crystal & space group & case & method & phonon frequency at 50% of cumulative κ$_{lat}$ (grain size 100 nm) [1/cm] & phonon frequency at 90% of cumulative κ$_{lat}$ (grain size 100 nm) [1/cm] \\
\hline
trigonal ordered CdTe$_{0.5}$Se$_{0.5}$ & P3m1, #156 & temp. 300 K & r2SCAN+rVV10 & 35 & 89 \\
orthorhombic ScVO$_{4}$ (scandium vanadate) & Cmcm, #63 & temp. 600 K & r²SCAN & 102 & 359 \\
cubic Be$_{3}$ClLi$_{4}$O$_{12}$P$_{3}$ & P$\bar{4}$3n, #218 & temp. 300 K & r²SCAN & 87 & 229 \\
triclinic AsLiMnO$_{5}$ & P$\bar{1}$, #2 & temp. 300 K & r2SCAN+U & 102 & 351 \\
trigonal ordered Mg$_{0.8}$Cd$_{0.2}$Te & P3m1, #156 & temp. 300 K & r2SCAN+rVV10 & 49 & 83 \\
orthorhombic S$_{2}$Sc$_{2}$Te & Immm, #71 & temp. 300 K & r2SCAN+rVV10 & 89 & 210 \\
trigonal CaGeO$_{6}$Se & P312, #149 & temp. 300 K & r²SCAN & 115 & 272 \\
orthorhombic FMnO & Imma, #74 & temp. 300 K & r2SCAN+U & 111 & 332 \\